DFT results

With r2SCAN+D3(BJ), we obtain for MgY₂Pd₃ (space group P4/mmm) a cell volume per atom of 19 A^3/atom. With DFT (r2SCAN), we obtain for an In-for-Cd substitution (In_{Cd}) (site 2 of 5) in Cd₇ZnS₈ (space group Amm2) (sublattice concentration 1/14) a substitution energy of 1.0 eV.